| crystal | symmetry | system | method | volume [Å³ per atom] |
|---|---|---|---|---|
| MgGeN2 | P3m1 | at 4 GPa | WC | 11.7 |